First-principles data

Task: estimate the PBE+U result for the cesium rubidium manganese oxide Cs₅RbMn₂O₅ [Cm].
Answer: largest atomic spin magnetic moment 4.430 μB

Task: estimate the r2SCAN result for GeVN2F2 [Pm].
Answer: largest atomic spin magnetic moment 0.837 μB